Calculated properties

Sr2MgPt7P3 (space group I-4m2); DFT-r2SCAN; formation energy -0.98 eV/atom
Mo2V5 (space group C2/m, monoclinic); DFT-r2SCAN; formation energy -0.09 eV/atom
YU3P4 (space group Cmmm); DFT-r2SCAN; formation energy -1.47 eV/atom
As2Fe2La (space group I4/mmm, tetragonal); DFT-r2SCAN; formation energy -0.72 eV/atom
Sr2Ir4ZnGe3 (space group P-4m2); DFT-r2SCAN; formation energy -0.63 eV/atom
KAgTcCl6 (space group P-31c); r2SCAN+rVV10; formation energy -1.26 eV/atom
AlCSnY2 (space group P4/mmm, tetragonal); DFT-r2SCAN; formation energy -0.57 eV/atom
AuI4Sb (space group C2/c, monoclinic); r2SCAN+rVV10; formation energy -0.17 eV/atom